{"formula": "LaYS2", "sg": "P4/mmm", "xc": "PW91", "remark": "doubtful: it includes the strain energy of another functional's geometry", "ΔE_mix vs. Fm-3m LaS and Fm-3m YS [meV/atom]": 46.63}